Ir1 Rh1 Sr6 (space group Amm2) | r2SCAN+rVV10 | enthalpy of formation -0.14 eV per atom
Co1 Mn1 Ru1 V1 (space group F-43m) | r2SCAN | enthalpy of formation -0.22 eV per atom
Ag1 Ba1 Ca1 (space group Pmm2) | r2SCAN | enthalpy of formation -0.15 eV per atom
CoTiNbO6 (space group P42nm) | r2SCAN+U | enthalpy of formation -2.55 eV per atom
As1 Ba2 Fe1 O3 Sc1 (space group P4/nmm) | r2SCAN | enthalpy of formation -2.54 eV per atom
F6 H3 O1 V1 (space group P-1) | r2SCAN+rVV10 | enthalpy of formation -2.26 eV per atom
Au6 Mg2 Sn1 (space group C2/m) | r2SCAN | enthalpy of formation -0.31 eV per atom
Ag2 S1 (space group Cmcm) | r2SCAN | enthalpy of formation -0.12 eV per atom [observed: Ag2 S1 (β, acanthite, P21/c): formation enthalpy -7.6 kcal/mol]